Simulation summary

r2SCAN predicts that In2AlBSb4 (Amm2) has a cell length a of 4.317 Å, a cell length b of 8.656 Å, a lattice constant c of 12.48 Å, a mass density of 5.373 g/cm3, a ⟨d<sub>NN</sub>⟩ of 2.541 Å and an average distance between each Sb atom and its closest neighbour of 2.465 Å.

SOGGA predicts that CuGa<sub>2</sub>AsSe<sub>2</sub> (010) (Cmc2<sub>1</sub>, #36) (3.4 Å thick) has a conduction band minimum below the vacuum level of 3.6 eV.

PET-OMat-S (machine-learned potential) predicts that Al substituting for Ge (site 1 of 2) in Ni2Ge (P-62m) (1 in 9) has a substitutional energy of -0.3 eV.

r2SCAN+rVV10 gives a neutral Nb vacancy (V<sub>Nb</sub>) (site 2 of 2) in Nb<sub>2</sub>WCo<sub>9</sub> (R3m, #160) (36-atom host supercell, chemical potentials taken from the elemental phases) (remark: doubtful: it includes the strain energy of another functional's geometry) a defect formation energy of 2.5 eV.

r2SCAN predicts that CaPtGe (001) (P2<sub>1</sub>3, #198) (6.4 Å thick) has a ⟨d<sub>NN</sub>⟩ of 2.559 Å, a separation of the film's two opposite outermost atomic planes of 5.388 Å and a shortest nearest-neighbor distance of 2.349 Å.

r2SCAN+SOC predicts that ZrTi<sub>6</sub>Ge<sub>4</sub> (0001) (R-3m, #166) (14.0 Å thick) (remark: doubtful: it includes the strain energy of another functional's geometry) has a γ<sub>surf</sub> of 1.8 J/m2.

PBEsol gives a neutral Ta antisite on the Eu site (Ta<sub>Eu</sub>) in EuTa<sub>2</sub>O<sub>6</sub> (P4/mmm, #123) (cell size N<sub>atoms</sub> = 36) a DOS near E<sub>F</sub> (about ±0.4 eV) of 0.764 states/eV per atom, a near-E<sub>F</sub> spin polarization of 75.42 %, a total spin magnetic moment of the cell of 21.73 Bohr magnetons and a largest local magnetic moment (spin contribution) of 6.632 Bohr magnetons.

B3LYP predicts that Mg<sub>2</sub>PbSiP<sub>4</sub> (I-4, #82) has a calculated bandgap energy of 1.9 eV.